DFT results

compound & case & theory & remark & trap charge state in equilibrium with E_F at E_v of 4H-SiC [e] & stable charge state for E_F at the 4H-SiC conduction band minimum [e] \\
\hline
Si vacancy near the interface of SiO2 on 4H-SiC(11-20) & 0.7 Å into the 4H-SiC from interface 2, at a site bonded to 3 C + 1 O & r²SCAN & one site in one model; shallow levels aren't counted; the defect moves or rebonds away from this site; includes a wider rearrangement of the stack; probably a metastable form & 2 & -2 \\
•C≡Si3 defect near the Al2O3/4H-SiC(0001) interface & 1.1 Å into the 4H-SiC from interface 2, the C face, (000-1), of 4H-SiC against Al2O3 & TASK & one site in one model; shallow levels aren't counted & 0.00 & -1 \\